DFT results

| compound | system | theory | remark | result |
|---|---|---|---|---|
| TiN(111):O (full layer at next-N sites) with H on 1 in 3 O | band of the O-H stretch of hydrogen-bonded OH bonded to three Ti (the lower in wavenumber of 2 such; one mode per cell) at the reacting site after the step O-H* + MoO2Cl2 → O-MoO2Cl* + HCl, 0.9 nm² cell | r²SCAN+rVV10 | not checked against measurements; an idealized termination; the product may have lower forms | integrated IR absorption intensity per cell, polarised along the surface normal 8.2 km/mol |
| bare Rh(111) | band of the bend of CH bonded to two C and Co (mixed with the C-C stretch of CH bonded to two C and Co; the highest in wavenumber of 6 such; 2 modes per cell) at the reacting site after the step CoCp(CO)2 → Co(C5H5)(CO)* + CO*, 1.0 nm² cell | PBEsol | not checked against measurements; the product may have lower forms | integrated IR absorption intensity per cell, polarised along the surface normal 0.4 km/mol |
| (101)-oriented alpha-cristobalite SiO2 with 4.9 Q3 Si-OH surface sites per nm² | band of the torsion of OH bonded to Si (mixed with the C-O stretch of O bonded to Al and C; the lower in wavenumber of 2 such; one mode per cell) at the reacting site after the step O-SiMe3* + AlMe2(OiPr) → O-AlMe(OiPr)* + SiMe4 (earlier: SiMe3(NMe2) binds at O-H and loses NMe2 as HNMe2), 1.6 nm² cell | PBEsol | not checked against measurements; the product may have lower forms; rough, from few k-points | infrared band strength per cell, summed over the two in-plane axes 63 km/mol |
| bare Mo(110) | band of the rock of CH3 bonded to Mo and Si (the lower in wavenumber of 2 such; 3 modes per cell) at the reacting site before the step F* + SiMe3* → SiMe3F (earlier: SiMe3F dissociates at its bond to F), 1.1 nm² cell | rev-vdW-DF2 | not checked against measurements | integrated IR absorption intensity per cell, polarised along the surface normal 0.5 km/mol |
| hydroxylated m-HfO2(001) with 7.6 bridging OH/nm² | band of the bend of OH bonded to two Hf (the 3rd highest in wavenumber of 3 such; 4 modes per cell), 1.1 nm² cell | rev-vdW-DF2 | not checked against measurements; less sure, as it couples to atoms that were held | integrated IR absorption intensity per cell, polarised along the surface normal 42 km/mol |
| fluorinated rutile SnO2(110), with 4.7 terminal F and 4.7 bridging F per nm² | band of the symmetric Sn-F stretch of F bonded to two Sn (6 modes per cell), 1.3 nm² cell | PBEsol | not checked against measurements; rough, from few k-points | infrared band strength per cell, summed over the two in-plane axes 0.1 km/mol |
| amorphous InGaZnO4 with 6.9 OH/nm² | band of the Zn-O stretch of O bonded to Ga and Zn (mixed with the Ga-O stretch of O bonded to Ga and Zn; one mode per cell) at the reacting site after the step O-H* + O-ZnEt* → (O)2Zn* + C2H6 (earlier: ZnEt2 binds at O-H and loses Et as C2H6), 1.2 nm² cell | PBEsol | not checked against measurements; one small patch, and a learned potential made the glass; the product may have lower forms | integrated IR absorption intensity per cell, polarised along the surface normal 1.9 km/mol |
| α-Al2O3(0001) (hydroxylated, bridging OH: 15.3 nm⁻²) | band of the O-H stretch of hydrogen-bonded OH bonded to two Al (the higher in wavenumber of 2 such; one mode per cell) at the reacting site before the step O-SiMe3* + TiCl4 → O-TiCl3* + SiMe3Cl (earlier: SiMe3(NMe2) binds at O-H and loses NMe2 as HNMe2), 1.4 nm² cell | PBEsol | not checked against measurements | integrated IR absorption intensity per cell, polarised along the surface normal 130 km/mol |
| β-Si3N4(0001) with NH2 and NH coverages of 6.0 and 6.0 nm⁻² | band of the symmetric Si-N stretch of NH bonded to two Si (mixed with the skeletal bend at Si bonded to C, N and two O; antisymmetric Si-O stretch of O bonded to C and Si; the higher in wavenumber of 2 such; one mode per cell) at the reacting site after the step N-H* + Si(nPr)(OMe)3 → N-Si(nPr)(OMe)2* + MeOH, 1.5 nm² cell | PBEsol | not checked against measurements; the product may have lower forms; rough, from few k-points | infrared band strength per cell, summed over the two in-plane axes 67 km/mol |
| hydroxylated (0001) surface of hexagonal La2O3 with 10.0 OH groups per square nanometer | band of the O-H stretch of weakly hydrogen-bonded OH bonded to three La (the lower in wavenumber of 2 such; one mode per cell), 1.2 nm² cell | PBEsol | not checked against measurements; one of several forms of this termination | integrated IR absorption intensity per cell, polarised along the surface normal 4.6 km/mol |
| bare GaN(10-10) | band of the antisymmetric C-H stretch of CH3 bonded to Si (the 3rd highest in wavenumber of 3 such; 2 modes per cell) at the reacting site after the step SiMe3(NMe2) → SiMe3* + NMe2*, 1.0 nm² cell | r²SCAN+rVV10 | not checked against measurements; the product may have lower forms | integrated IR absorption intensity per cell, polarised along the surface normal 4.7 km/mol |
| 2×1-reconstructed (100) face of silicon with one hydrogen atom chemisorbed on every dimer atom | band of the antisymmetric C-H stretch of CH2 bonded to C and N (3 modes per cell) at the reacting site after the step Si-H* + Hf(NEt2)4 → Si-Hf(NEt2)3* + HNEt2, 1.2 nm² cell | PBEsol | not checked against measurements; the product may have lower forms; rough, from few k-points | infrared band strength per cell, summed over the two in-plane axes 100 km/mol |
| otherwise H-covered Ge(110) | band of the antisymmetric B-H stretch of BH2 bonded to Ge (one mode per cell) at the reacting site after the step BH3(g) → BH2* + H* (at two bonded surface atoms (bare Ge and bare Ge)), 1.4 nm² cell | rev-vdW-DF2 | not checked against measurements; the product may have lower forms | integrated IR absorption intensity per cell, polarised along the surface normal 3.1 km/mol |
| Si0.5Ge0.5(100)-(2×1), with one H on each dimer atom | band of the scissor of CH2 bonded to C and N (mixed with the antisymmetric deformation of CH3 bonded to C; 2 modes per cell) at the reacting site after the step Si-H* + Hf(NEtMe)4 → Si-Hf(NEtMe)3* + HNEtMe, 1.2 nm² cell | PBEsol | not checked against measurements; one random arrangement of the alloy; the product may have lower forms; rough, from few k-points | infrared band strength per cell, summed over the two in-plane axes 9.1 km/mol |
| AlN(10-10), with one NH2 on each top Al and one H on each top N | band of the rock of NH2 bonded to Hf (2 modes per cell) at the reacting site after the step N-H* + N-Hf(NH2)3* → (N)2Hf(NH2)2* + NH3 (earlier: HfCl4 binds at N-H and loses Cl as HCl, then NH3 replaces the grafted group's Cl with NH2, releasing HCl (three times)), 0.9 nm² cell | rev-vdW-DF2 | not checked against measurements; the product may have lower forms; less sure, as it couples to atoms that were held | integrated IR absorption intensity per cell, polarised along the surface normal 0.1 km/mol |
| bare Ru(0001) | band of the antisymmetric C-H stretch of CH3 bonded to N (10 modes per cell) at the reacting site after the step Ti(NMe2)4 → Ti(NMe2)3* + NMe2*, 1.0 nm² cell | rev-vdW-DF2 | not checked against measurements; the product may have lower forms | integrated IR absorption intensity per cell, polarised along the surface normal 80 km/mol |